First-principles data

BaIrSiO6 [P312], uniaxial [11-20] strain of -1% by hybrid DFT (HSE06) => average volume per atom 14 Å^3/atom
CsK2Cu3As2 [R-3m], at p = 8 GPa by DFT (PBEsol) => average volume per atom 21 Å^3/atom
NaIrTe2 [P6_3/mmc], +1.5% equibiaxial strain in (0001) by PBE0 => average volume per atom 26 Å^3/atom
PdAu [R-3m] by r²SCAN+D3(BJ)-ATM => average volume per atom 16 Å^3/atom